Computed values

1. ZrTiN2 (space group P-6m2), started as P3m1: WC (remark: doubtful: it includes the strain energy of another functional's geometry) formation energy -1.81 eV/atom